First-principles data

At the DFT (r2SCAN) level, interstitial H at the asymmetric 52.2° grain boundary (3 -4 0)/(2 -11 10) (Σ75) in fcc Cu (site ranked 18 of 151 from the most stable by a learned potential, 1.04 solute atoms per nm²) (remark: may depend on the cell's size) shows a shortest H-Cu contact of 1.70 angstrom, a Bader charge of the H solute of -0.26 e and a Voronoi cell volume of the H solute of 8.1 Å^3.